Computed values

Within r²SCAN, Nb3Mo3PtAl (space group R3) is found to have an electronic density of states near the Fermi level (within about 0.2 eV) of 1.183 states/eV per atom.